- SiC (P63mc), Mo on Si's site at the C core of the Frank partial of vacancy type, 4H polytype, Burgers vector 1/4[0001], line along ⟨11-20⟩, fault plane (0001), lowest core structure found, one defect per 12.3 Å of line: HSE06 on r2SCAN geometries (remark: the same calculation in r2SCAN missed its lab check in Si) segregation energy to the dislocation with E<sub>F</sub> at VBM + 0.74 eV, sign chosen so that positive means attraction 2.14 eV, segregation energy to the dislocation with E<sub>F</sub> at VBM + 2.27 eV, sign chosen so that positive means attraction 2.32 eV
- Si (Fd-3m), Mg on Si's site at the perfect 60° dislocation, Burgers vector 1/2⟨110⟩, line along ⟨110⟩, glide plane (111), core structure: glide set, with a 5/7 ring and its core atoms paired along the line, one defect per 15.4 Å of line: HSE06 on r2SCAN geometries (remark: the same calculation in r2SCAN missed its lab check) defect–dislocation interaction energy at E<sub>F</sub> = E<sub>g</sub>/2 above the VBM, attraction counted as positive, charge 0 at the core and -1 in bulk 1.88 eV, binding energy to the dislocation in charge state 0 (positive = attractive) 2.01 eV, binding energy to the dislocation in charge state -1 (positive = attractive) 1.65 eV
- gallium arsenide (GaAs) (F-43m), O_As at the perfect screw dislocation, Burgers vector 1/2⟨110⟩, line along ⟨110⟩, core structure: glide set, reconstructed with a double period, one defect per 16.0 Å of line: HSE06 on r2SCAN geometries (remark: the same calculation in r2SCAN missed its lab check in Si) defect–dislocation interaction energy at E<sub>F</sub> = E<sub>g</sub>/2 above the VBM, attraction counted as positive, charge -1 at the core and +1 in bulk 1.88 eV, binding energy to the dislocation in charge state +1 (positive = attractive) 1.54 eV, binding energy to the dislocation in charge state -1 (positive = attractive) 2.46 eV